{"compound": "orthorhombic TlO4Cl", "space_group": "Pnma", "system": "(010) facet, d_slab = 8.6 Å", "method": "r2SCAN+rVV10", "CBM depth below vacuum [eV]": 2.40}
{"compound": "CdSrAsI", "space_group": "R-3m", "system": "ultrathin sheet, 1L nanosheet", "method": "r2SCAN+D3(BJ)", "CBM depth below vacuum [eV]": 4.65}